Computed values

| formula | space group | method | result |
|---|---|---|---|
| Cd3Be2S4Te | R3m | TM | hole mass (harmonic mean over directions) 0.401 m_e |
| Pb3ZnSSe3 | Amm2 | MS1 | hole mass (harmonic mean over directions) 0.456 m_e |
| YAsO3 | R3m | PBEsol | hole mass (harmonic mean over directions) 2.280 m_e; shear modulus (Hill average) 21.40 GPa; Young's modulus (Hill average) 58.48 GPa; elastic constant C11 148.9 GPa; elastic constant C12 98.55 GPa |
| In2PdF6 | Fm-3m | mBJ | hole mass (harmonic mean over directions) 2.042 m_e |